formula  case  method  vacuum level shift upon adsorption [eV]
Si₂H₆ on Si(111) terminated by one CH₃ group per surface Si atom  adsorbed as the whole molecule, 0.87 per square nanometre  r2SCAN+rVV10  0.04